Computed values

- Ta3Ti2W3 in Immm, +0.8% uniaxial strain along [001]: BLYP D(E) averaged from about 0.2 eV below to about 0.2 eV above EF 1.065 states/eV per atom
- SrMg₆Al₂ in P4/mmm, biaxial ε∥ = +0.75%, (001) plane: vdW-DF-cx D(E) averaged from about 0.2 eV below to about 0.2 eV above EF 0.389 states/eV per atom, E_strain 0.428 meV/atom, avg. in-plane stress (+ = tension) 0.395 GPa
- Ti5Se4 in I4/m: LDA+SOC D(E) averaged from about 0.2 eV below to about 0.2 eV above EF 0.767 states/eV per atom
- In₂NBi in P4/nmm: HSE06 D(E) averaged from about 0.2 eV below to about 0.2 eV above EF 0.363 states/eV per atom
- V₃TeSe in Cmcm: LDA (remark: doubtful) D(E) averaged from about 0.2 eV below to about 0.2 eV above EF 0.802 states/eV per atom
- YO₂ in P4₂/mnm: TASK D(E) averaged from about 0.2 eV below to about 0.2 eV above EF 1.779 states/eV per atom
- ZnCu₄In in F4̄3m, in the MgCu₄In lattice: PBEsol D(E) averaged from about 0.2 eV below to about 0.2 eV above EF 0.422 states/eV per atom
- La3Cu2Sn4 in C2/m: PBEsol D(E) averaged from about 0.2 eV below to about 0.2 eV above EF 0.426 states/eV per atom
- La₃Ru₂Sn₃ in C2/m: WC D(E) averaged from about 0.2 eV below to about 0.2 eV above EF 0.599 states/eV per atom
- rock-salt CdTe in Fm3̄m, [001] axis strained uniaxially by -0.8%: LDA D(E) averaged from about 0.2 eV below to about 0.2 eV above EF 0.504 states/eV per atom, mean Fermi speed 5.735 10⁵ m/s
- Li₂RhGa in F4̄3m, biaxial ε∥ = +2.4%, (001) plane: r2SCAN D(E) averaged from about 0.2 eV below to about 0.2 eV above EF 0.321 states/eV per atom, mean Fermi speed 7.884 10⁵ m/s, avg. in-plane stress (+ = tension) 2.427 GPa
- TiS₂ in P6₃/mmc: r2SCAN+D3(BJ) D(E) averaged from about 0.2 eV below to about 0.2 eV above EF 0.227 states/eV per atom, shear modulus (VRH average) 23.29 GPa, VRH Young's modulus 59.84 GPa, relative total energy (C2/m phase taken as zero) -33.64 meV/atom, ν_VRH 0.285
- Cr₂Rh₃ in I4/mmm: r2SCAN D(E) averaged from about 0.2 eV below to about 0.2 eV above EF 0.752 states/eV per atom, spin polarisation in the vicinity of the Fermi level 46.99 %, largest local magnetic moment (spin contribution) 2.485 μB
- Ni₂CoAl₅ in Imm2: HSE06 D(E) averaged from about 0.2 eV below to about 0.2 eV above EF 0.222 states/eV per atom
- KBaTa2O6 in Fm-3m: PBEsol D(E) averaged from about 0.2 eV below to about 0.2 eV above EF 0.162 states/eV per atom, shear modulus (VRH average) 115.1 GPa, VRH Young's modulus 290.0 GPa, elastic stiffness c11 414.5 GPa, elastic stiffness c12 94.82 GPa, elastic stiffness c44 92.13 GPa
- Al₅As₂Sb₃ in R3̄m: LDA D(E) averaged from about 0.2 eV below to about 0.2 eV above EF 0.390 states/eV per atom
- NbRu4Al3 in Cmmm, -1.6% biaxial strain in the (100) plane: PBEsol D(E) averaged from about 0.2 eV below to about 0.2 eV above EF 0.456 states/eV per atom, E_strain 9.770 meV/atom, avg. in-plane stress (+ = tension) -7.232 GPa
- AlRuO₃ in Pm3̄m: revTPSS (remark: doubtful) D(E) averaged from about 0.2 eV below to about 0.2 eV above EF 0.746 states/eV per atom
- SnSi₃ in P4̄m2, in the GeSi₃ lattice: r2SCAN D(E) averaged from about 0.2 eV below to about 0.2 eV above EF 0.030 states/eV per atom
- CoAu₃Al₄ in P3̄m1: HSE12s+SOC D(E) averaged from about 0.2 eV below to about 0.2 eV above EF 0.362 states/eV per atom
- Ir₃Sn₄ in C2/m, [100] axis strained uniaxially by -2.4%: LDA D(E) averaged from about 0.2 eV below to about 0.2 eV above EF 0.550 states/eV per atom
- La₂Au₂Cu in C2/m: TASK D(E) averaged from about 0.2 eV below to about 0.2 eV above EF 0.679 states/eV per atom
- LaRuPbSi in P2₁/m: PBEsol D(E) averaged from about 0.2 eV below to about 0.2 eV above EF 0.429 states/eV per atom, shear modulus (VRH average) 49.71 GPa, VRH Young's modulus 127.9 GPa, ν_VRH 0.286, isotropic aggregate VP 4.290 km s⁻¹, vt (polycrystal) 2.348 km s⁻¹
- Hf₂VSe₄Te₂ in Cm: MS-B86bl D(E) averaged from about 0.2 eV below to about 0.2 eV above EF 0.260 states/eV per atom, spin polarisation in the vicinity of the Fermi level 48.33 %, largest local magnetic moment (spin contribution) 1.674 μB